DFT results

Ta<sub>2</sub>Co in Fm-3m, No. 225; SCAN; formation energy from the elements: 0.25 eV atom⁻¹
Ti<sub>2</sub>SnBaO<sub>6</sub> in P4mm, No. 99; revTPSS (remark: doubtful: it includes the strain energy of another functional's geometry); formation energy from the elements: -2.68 eV atom⁻¹
Ca2Ag3Ga3 in Pm; PBE; formation energy from the elements: -0.31 eV atom⁻¹
ZnGd<sub>3</sub>C in Pm-3m, No. 221; SevenNet-0 (machine-learned potential); formation energy from the elements: -0.33 eV atom⁻¹
ordered In<sub>0.8</sub>Al<sub>0.2</sub>P in R3m, No. 160; PBEsol; formation energy from the elements: -0.26 eV atom⁻¹
MoCoSi in P-62m; PBE; formation energy from the elements: -0.43 eV atom⁻¹
Nb2Mo2CN3 in P3m1; vdW-DF; formation energy from the elements: -0.77 eV atom⁻¹
ordered PtSSe<sub>0.5</sub>Te<sub>0.5</sub> in P3m1, No. 156; rVV10; formation energy from the elements: 0.04 eV atom⁻¹